Computed values

Within r²SCAN+rVV10, a short-circuited TiN(111)/ZrO₂(001)/TiN(111) capacitor with a polar Pca2_1 film and Ti-terminated electrodes (8 cation planes thick, rock-salt TiN strained to fit the film, abrupt single-domain model, polarization counted from cubic fluorite, with 1/2 H added for each outermost cation at its top interface, at the bottom electrode) (remark: this method missed its lab check; a band edge is near the Fermi level in r2SCAN+rVV10, so carriers may spill into the film; includes any change in the interface's bonding) is found to have a λ_eff of the electrode/film interface of 0.059 Å.